Calculated properties

W7Mo [Pm-3] by DFT-PBEsol -> unit cell dimension a 5.027 Å, calculated density 18.07 g/cm3, nearest-neighbor distance averaged over all atoms 2.588 Å
orthorhombic VSeO₅ [#62] by SevenNet-l3i5 (machine-learned potential) (remark: without LO-TO splitting) -> highest Γ-point phonon frequency 975 1/cm
tetragonal SnSi₄C₅ [#119], +1.5% biaxial strain in the (100) plane, other dimensions held by DFT (LDA) -> theoretical band gap Eg 0.97 eV
orthorhombic LiCr₃O₈ [#58] by DFT-PBEsol (remark: not the ground state) -> minimum optical phonon frequency ω_min at the Γ point (imaginary modes negative) 108.9 1/cm
orthorhombic ZrMoCo₆ [#25] by SevenNet-l3i5 (machine-learned potential) (remark: without LO-TO splitting) -> highest Γ-point phonon frequency 263 1/cm
hexagonal La2O3 [P-3m1] by PBE0@PBE -> theoretical lowest direct band-gap energy E_dir 6.575 eV; vs expt.: La2O3 (C-form, Ia-3): optical gap = 5.6 eV (film, onset of strong absorption, UV absorption edge)
orthorhombic GeSi₃ [#31], +1.5% biaxial strain in the (010) plane by SevenNet-l3i5 (machine-learned potential) -> cell volume per atom 21.6 Å³/atom
tetragonal TiMo [#123] by DFT-PBE -> cell volume per atom 16.3 Å³/atom
orthorhombic TiSiO₄ [#65], +1% biaxial strain in the (001) plane by MACE-MPA-0+D3(BJ) (machine-learned potential) (remark: without LO-TO splitting) -> highest Γ-point phonon frequency 835 1/cm
WMoS₂Se₂, freestanding sheet, +3.2% uniaxial strain along a shortest lattice vector, other dimensions held by DFT-HSE06 -> theoretical band gap Eg 1.84 eV
zeta′-Au₅Sn by WC -> density of electronic states g(E) within roughly 0.2 eV on either side of the Fermi level 0.291 states/eV per atom
monoclinic TaNb₃C₄ [#12], at 4.5 GPa by DFT-PBE -> cell volume per atom 11.2 Å³/atom